1. CuNiY in Pmma: DFT-HSE06 mean atomic volume 17.9 Å^3/atom
2. Ga2CoGd in Cmmm: DFT-PBEsol mean atomic volume 17.6 Å^3/atom
3. SrZnF4 in I41/a: HSE06+BSE binding energy E_b of the lowest-energy direct exciton 1.647 eV, E_X (lowest bright state) 5.928 eV, lowest photon energy hν with α ≥ 10 μm⁻¹ 5.791 eV, optical reflectance for 589 nm light 4.233 %, n at 589 nm 1.518 [measured: refractive index 1.455 (at 589 nm)]
4. GaHfS2 in R-3m: DFT-HSE06 electronic density of states near the Fermi level (within about 0.2 eV) 0.345 states/eV per atom, Fermi velocity averaged over the Fermi surface 6.856 10⁵ m/s
5. PbAl5Ni6 in Cmmm: MS-B86bl computed electronic band gap 0.00 eV
6. YPb3Te4 in Cmmm: DFT-HSE06 electronic density of states near the Fermi level (within about 0.2 eV) 0.328 states/eV per atom
7. C9H4Cl3IO in P-1, at a pressure of 3 GPa: N12 hole eff. mass (directional harmonic avg.) 2.321 m₀
8. Pb2RuCaO6 in R3, R3 site ordering, fraction of unlike pairs = 71%: DFT-PBEsol electronic density of states near the Fermi level (within about 0.4 eV) 0.355 states/eV per atom, spin polarization near E_F 33.77 %, largest single-site spin moment (m_max) 1.154 μ_B, energy relative to the R-3 ordering with 57% unlike pairs 64.58 meV atom⁻¹
9. MoNa3O4 in I-42m: TASK net magnetization 0.12 μB/atom
10. NiV in R-3m: DFT-HSE06 (remark: doubtful: it includes the strain energy of another functional's geometry) ΔE relative to the CsCl-type structure 325.1 meV atom⁻¹
11. Ni6PdPt2Co3 in Pmm2: SevenNet-l3i5 (machine-learned potential) mean atomic volume 12.2 Å^3/atom
12. Cu5PtCo in R3m, ε_biax = +2.4% in the (0001) plane, all other strains zero: DFT-r2SCAN average distance from each atom to its closest neighbor 2.562 angstrom, shortest Co nearest-neighbour distance 2.567 angstrom, maximum distance from Co to its first-shell neighbors 2.653 angstrom